HSE06+D3(BJ) run on ordered AlTe₀.₅Se₀.₅ (No. 156), Cd at the Al position (site 2 of 4), 1 in 16 (remark: doubtful) finished: net spin moment of the cell = 0.500 μB, largest spin moment on one atom = 0.045 μB